DFT results

diamond cubic Si in Fd-3m, Te on Si's site next to interstitial F, charge 0, spin 1/2, about C3v symmetry, nucleus: Te with 4 Si at 2.61 to 2.90 Å, part of the defect, 2.61 Å from the atom with the most spin by r²SCAN on HSE06 geometries (remark: the cell is far too small for this state; sensitive to the k-mesh; the isotropic part lacks core polarization; in a test radical the isotropic part was over 25% off the all-electron value) → A_iso(¹²⁵Te) -1574 MHz, anisotropic ¹²⁵Te hyperfine constant b (A∥ = a + 2b) -42.1 MHz
zinc blende gallium monophosphide in #216, H interstitial defect neighboring a Te-on-P substitution (Hᵢ–Te_P), charge +1, spin 1/2, about Cs symmetry, nucleus: Te with 4 Ga at 2.62 to 2.66 Å and 1 H at 2.64 Å, part of the defect, 5.98 Å from the atom with the most spin by r²SCAN on HSE06 geometries (remark: this charge is never the stable one; the isotropic part lacks core polarization; in a test radical the isotropic part was over 25% off the all-electron value) → A_iso(¹²⁵Te) -3.85 MHz, anisotropic ¹²⁵Te hyperfine constant b (A∥ = a + 2b) -6.50 MHz